When Sn substituting for In in In4Sb3As (space group P-43m) (6.25% Sn) is calculated with rev-vdW-DF2, the calculated gap between filled and empty levels is 0.000 eV. When a Pd dopant on a Cr site (Pd_Cr) in spinel MgCr2S4 (25% Pd) is calculated with LDA (remark: doubtful: the moment doesn't fit the electron count, so bands are partly filled on this k-mesh), the calculated gap between filled and empty levels is 0.000 eV. When a Ti dopant on an In site (Ti_In) in ordered In0.25Ga0.5Al0.25As (space group #115) (1 in 4) is calculated with HSE06, the calculated gap between filled and empty levels is 1.392 eV, the net spin moment of the cell is 1 μB and the largest spin moment on one atom is 0.820 μB. We ran LDA on a Ga dopant on a Pb site (Ga_Pb) in Pb2Bi2Te5 (space group #164) (25% Ga) and found that its calculated gap between filled and empty levels is 0.000 eV. When a N dopant on an O site (N_O) (site 4 of 4) in PbGe2SiO8 (space group #5) (6.25% N) is calculated with HSE06@PBE, the calculated gap between filled and empty levels is 2.852 eV, the net spin moment of the cell is 1 μB and the largest spin moment on one atom is 0.339 μB. When Li2MnFeV2O8 (space group #12) is calculated with GGA-PBEsol, the calculated gap between filled and empty levels is 0.000 eV. We ran GGA-PBEsol on a Cu dopant on a Zn site (Cu_Zn) (site 2 of 2) in MgCd3Zn2O6 (space group #156) (16.7% Cu) and found that its calculated gap between filled and empty levels is 0.000 eV. We ran PBEsol+D3(BJ) on As substituting for Se (site 3 of 3) in a sheet of Sn3SSe3Te2 (16.7% As) and found that its calculated gap between filled and empty levels is 0.000 eV.